Simulation summary

When cubic ZrN(001) (13.7 Å thick layer) is calculated with PBE (remark: doubtful: it includes the strain energy of another functional's geometry), the surface energy γ is 1.3 J m⁻². When a (010)-oriented surface of InAlN$_{2}$ (indium aluminum nitride) (space group #26) (17.3 Å thick layer) is calculated with PBEsol, the surface energy γ is 1.6 J m⁻². When a (110)-oriented surface of IrNiSi$_{2}$ (iridium nickel silicide) (space group #25) (6.7 Å thick layer) is calculated with MACE-MPA-0 (machine-learned potential), the surface energy γ is 1.2 J m⁻². When a (101)-oriented surface of BaCu$_{2}$As$_{2}$ (barium copper arsenide) (space group #139) (7.9 Å thick layer) is calculated with PBEsol, the surface energy γ is 0.7 J m⁻².